Computed values

| Formula | Space group | Case | Functional | Remark | Result |
|---|---|---|---|---|---|
| Hf3CoAu5 | R-3 | - | DFT (PBE) | - | lattice constant a 8.127 Å; lattice constant c 17.20 Å |
| CsKCr2F8 | P4/nmm, no. 129 | - | PBE+U | - | largest spin moment on one atom 2.900 μB |
| H4FeMnO4 | P2/m, no. 10 | - | r2SCAN+rVV10 | not the ground state | net magnetic moment 0.9 μB/atom |
| Ga2AlPAs2 | I-4m2 | - | PET-OMAD-S+D3(BJ) (machine-learned potential) | without LO-TO splitting | highest zone-center phonon frequency 390 cm-1 |
| Zn2SnSiO6 | R3 | - | HSE06@PBE | - | theoretical band gap 4.0 eV |
| ZrTiN2 | P4/mmm | +3% uniaxial strain along [001] | vdW-DF-cx | - | volume 11 Å³/atom |
| Ni2PCl | P-4m2, no. 115 | +2% biaxial strain in the (001) plane | DFT (PBEsol) | - | theoretical band gap 0.0 eV |
| tin(IV) oxide | P42/nmc, no. 137 | - | PET-OMat-S (machine-learned potential) | doubtful: the cell is unstable against strain in DFT | elastic constant C11 229.3 GPa; elastic constant C12 236.9 GPa; elastic constant C13 68.45 GPa; elastic constant C33 165.2 GPa; elastic constant C44 -23.86 GPa |